Simulation summary

PtPdGe2 (P21/m); GGA-PBE; calculated electronic band gap 0.00 eV